Calculated properties

crystal & symmetry & system & theory & remark & result \\
\hline
rhombohedral PdPt2Ca4 & R-3m, rhombohedral & - & vdW-DF-C09 & - & heat of formation -0.78 eV per atom \\
tetragonal WTi2B2 & P4/mbm, tetragonal & - & hybrid DFT (HSE06) & - & calculated band gap 0.00 eV \\
cubic MnSb2 (001) & Pa-3, cubic & 6.5 Å film & DFT (r2SCAN) & - & density of states N(E) averaged over approximately EF ± 0.2 eV 0.494 states/eV per atom; spin polarization near EF 31.04 %; maximum local spin moment 3.883 Bohr magnetons \\
tetragonal InIr2Nb2 (100) & P4/mbm, tetragonal & 3.8 Å film & DFT (r2SCAN) & - & E_vac − EF 4.34 eV \\
gamma-CuTi & - & copper-site lithium (LiCu), 25% Li & mTASK & - & density of states N(E) averaged over approximately EF ± 0.4 eV 0.531 states/eV per atom \\
CdPd3O4 & Pm-3n & neutral Pd vacancy, 32-atom cell, from the pure elements & DFT (PBEsol) & - & energy of formation 1.06 eV \\
tetragonal Al2Zr3 (100) & P4_2/mnm, tetragonal & 15.2 Å film & DFT (LDA) & - & density of states N(E) averaged over approximately EF ± 0.2 eV 1.185 states/eV per atom \\
monoclinic AlVO3 (100) & P2_1/m, monoclinic & 9.8 Å film & DFT (r2SCAN) & not the ground state & VBM depth below vacuum 4.95 eV \\